DFT results

DFT-LDA predicts that Hf0.5Zr0.5O2 (polar orthorhombic Pca2₁) doped with Ca on 3.12% of the cation sublattice and charge-balanced by vacancies on 1.56% of O sites ((111) thin film under +1% biaxial strain, one quasirandom Zr16Hf15CaO63 supercell) (remark: not checked against measurements) has a lattice constant a of 5.218 Å, a lattice constant b of 5.026 Å and a lattice constant c of 5.049 Å.

HSE predicts that wurtzite AlN with Zn on 25% of the cation sites and Si on 25% of the cation sites (stress-free, one quasi-random Al24Zn12Si12N48 cell) (remark: not checked against measurements) has a lattice constant a of 3.101 Å and a lattice constant c of 5.003 Å.

r²SCAN+rVV10 predicts that perovskite BaZrO3 ((110) film at 0% biaxial strain, space group C2/c, pseudocubic axes a ≤ b) (remark: not checked against measurements; its symmetry isn't settled) has a lattice constant a of 4.192 Å, a lattice constant b of 4.196 Å, a lattice constant c of 4.194 Å, a volume per formula unit of 73.78 Å³ and a mean bond angle at the anions that join octahedra of 176.7 degrees.

r²SCAN+rVV10 predicts that zinc blende GaN with Er on 8.33% of the cation sites (stress-free, one quasi-random Ga44Er4N48 cell) (remark: not checked against measurements) has a lattice constant a of 4.547 Å.

r²SCAN predicts that wurtzite-structure Ga0.75Sc0.25N with 16.7% of its cation sites occupied by Y (0 GPa, Ga28Sc12Y8N48 quasirandom supercell, single configuration) (remark: not checked against measurements) has a lattice constant a of 3.397 Å and a lattice constant c of 5.220 Å.

r²SCAN predicts that wurtzite GaN with Sr on 8.33% of the cation sites and Ti on 8.33% of the cation sites (stress-free, one quasi-random Ga40Sr4Ti4N48 cell) (remark: not checked against measurements) has a lattice constant a of 3.261 Å and a lattice constant c of 5.249 Å.

GGA-PBEsol gives Hf0.5Zr0.5O2 (polar orthorhombic Pca2₁) doped with Sr on 6.25% of the cation sublattice and charge-balanced by vacancies on 3.12% of O sites ((111) thin film under -2% biaxial strain, one quasirandom Hf15Zr15Sr2O62 supercell) (remark: not checked against measurements) a lattice constant a of 5.224 Å, a lattice constant b of 5.020 Å and a lattice constant c of 5.088 Å.

GGA-PBEsol gives wurtzite-structure GaN with 8.33% of its cation sites occupied by La ((0001) thin film under -3% biaxial strain, one quasirandom Ga44La4N48 supercell) (remark: not checked against measurements) a lattice constant a of 3.155 Å and a lattice constant c of 5.358 Å.

GGA-PBEsol gives tetragonal HfCo2Si2 in I4/mmm, #139 a lattice constant a of 3.6905 Å and a lattice constant c of 9.5274 Å.

r²SCAN+rVV10 gives oxygen-deficient Sc-doped rutile TiO2 (2 Ti-site Sc and 1 O vacancy in 8 f.u.) (film orientation: (001), biaxial strain: +2%, configuration: lowest-energy found, space group: Imm2, axes: ideal rutile (a ≤ b)) (remark: not checked against measurements) a lattice constant a of 4.733 Å, a lattice constant b of 4.733 Å, a lattice constant c of 3.018 Å, a volume per formula unit of 33.74 Å³ and a largest deviation of a cell angle from 90° of 3.5 degrees.

r²SCAN predicts that layered hexagonal phase of GaN with an yttrium cation fraction of 8.33%, constrained to stay flat (pinned to the wurtzite polymorph's (0001) surface mesh, biaxial in-plane strain of -3%, cation disorder from a single Ga44Y4N48 SQS) (remark: not checked against measurements) has a lattice constant a of 3.142 Å and a lattice constant c of 6.070 Å.

r²SCAN+rVV10 gives ZrO2 (polar orthorhombic Pca2₁) doped with Sc on 6.25% of the cation sublattice and charge-balanced by vacancies on 1.56% of O sites ((111) thin film under -1% biaxial strain, one quasirandom Zr30Sc2O63 supercell) (remark: not checked against measurements) a lattice constant a of 5.235 Å, a lattice constant b of 5.037 Å and a lattice constant c of 5.086 Å.

r²SCAN+rVV10 predicts that zinc blende AlN with Mg on 4.17% of the cation sites and O on 4.17% of the anion sites (stress-free, one quasi-random Al46Mg2N46O2 cell) (remark: not checked against measurements) has a lattice constant a of 4.374 Å.

r²SCAN+rVV10 gives the 180° domain wall on (21-30) in wurtzite Ga0.870Sc0.130N (an IDB* with a kink every 2½ cells, whose step moves those kinks, one random arrangement of 216 sites) a lattice constant a (of a single domain) of 3.220 Å and a lattice constant c (of a single domain) of 5.198 Å.

r²SCAN predicts that wurtzite-structure Al0.75Sc0.25N with 12.5% of its cation sites occupied by Lu (0 GPa, Al30Sc12Lu6N48 quasirandom supercell, single configuration) (remark: not checked against measurements) has a lattice constant a of 3.310 Å and a lattice constant c of 5.027 Å.

r²SCAN+rVV10 predicts that ferroelectric orthorhombic (Pca2_1) HfO2 with 1.56% uncompensated oxygen vacancies (per O site) (film orientation: (111), biaxial strain: 0%, cell: Hf32O63) (remark: not checked against measurements) has a lattice constant a of 5.228 Å, a lattice constant b of 5.017 Å and a lattice constant c of 5.036 Å.